With MACE-MPA-0 (machine-learned potential), we obtain for BaCaAsH (P63mc) an elastic constant C44 of 24.92 GPa, a Poisson's ratio (Hill average) of 0.269, a longitudinal speed of sound in a polycrystal of 3.898 km/s, a transverse speed of sound in a polycrystal of 2.190 km/s and an elastic Debye temperature of 237.3 K.
Calculations on MnZrF6 (R-3, No. 148) with PBEsol+U (remark: doubtful: it relaxed to a cell whose proportions differ from the given one's by over 8%) yield an elastic constant C44 of 43.06 GPa, a Poisson's ratio (Hill average) of 0.189, a longitudinal speed of sound in a polycrystal of 3.979 km/s, a transverse speed of sound in a polycrystal of 2.464 km/s and an elastic Debye temperature of 330.7 K.
With PET-OMat-S (machine-learned potential), we obtain for ZnZr3C2 (P63/mmc, No. 194) an elastic constant C44 of 43.81 GPa, a Poisson's ratio (Hill average) of 0.274, a longitudinal speed of sound in a polycrystal of 5.697 km/s, a transverse speed of sound in a polycrystal of 3.178 km/s and an elastic Debye temperature of 419.9 K.
Calculations on TaAlCo4Mo2 (P-4m2, No. 115) with PET-OMat-S (machine-learned potential) yield an elastic constant C44 of 95.97 GPa, a Poisson's ratio (Hill average) of 0.373, a longitudinal speed of sound in a polycrystal of 5.023 km/s, a transverse speed of sound in a polycrystal of 2.259 km/s and an elastic Debye temperature of 321.8 K.